Calculated properties

Compound	Symmetry	System	Method	Result
BiScBa2O6	R-3	+2% biaxial strain parallel to (0001), zero out-of-plane strain	DFT-r2SCAN	lowest optical phonon at the zone centre (negative if imaginary) 43.17 cm⁻¹
Mn2Co3Al	Cmmm	+0.75% biaxial strain in the (100) plane	DFT-r2SCAN	lattice constant a 3.977 Å; lattice constant b 12.08 Å; lattice constant c 2.877 Å; density 7.536 g/cm³; mean distance to the nearest neighbour 2.454 Å; shortest distance from Al to its first shell of neighbours 2.454 Å